First-principles data

With r2SCAN+rVV10 with HSE06 band edges, we obtain for KF (100) on a SeO2 (100) substrate a valence offset (film less substrate) of 1.42 eV and a conduction offset (film less substrate) of 4.81 eV.
Calculations on Ti (10-10) deposited on ZrSiO4 (110) with r2SCAN+rVV10 with HSE06 band edges (remark: this method failed a lab check: a barrier's change between two metals on one substrate) yield an electron barrier of 1.43 eV and a hole barrier of 5.06 eV.
With r2SCAN+rVV10 with HSE06 band edges, we obtain for Pt (111) deposited on KInTe2 (110) (remark: this method failed a lab check: a barrier's change between two metals on one substrate) an electron barrier of 0.621 eV and a hole barrier of 0.989 eV.
Calculations on a film of BaAl2Te4 (100) on Ca4P2O (001) with r2SCAN+rVV10 yield a work of separation of 0.290 J/m², a shortest distance across of 3.12 Å and an interface dipole of 0.351 eV.
With r2SCAN+rVV10 with HSE06 band edges, we obtain for the Ti (10-11)/monolayer InSe contact (remark: the sheet didn't stay whole; this method failed a lab check: a barrier's change between two contacts, against spectra) an electron barrier of 0.905 eV and a hole barrier of 1.51 eV.
With r2SCAN+rVV10, we obtain for a film of Ba2Nb5O9 (001) on Gd2O3 (110) (remark: this method failed a lab check: work of separation) a work of separation of 1.45 J/m².
With r2SCAN with HSE06 band edges, we obtain for AlGaAs2 (001) covered by Re (remark: this method failed a lab check: a barrier's change between two contacts on one III–V crystal; this method failed a lab check: a barrier's change between two nitrides or other such compounds on Si or Ge) an electron barrier of 1.05 eV and a hole barrier of 0.693 eV.
Calculations on a film of HfSe3 (001) on CaTiO3 (100) with r2SCAN+rVV10 yield a work of separation of 0.388 J/m², a shortest distance across of 3.21 Å and an interface dipole of -0.189 eV.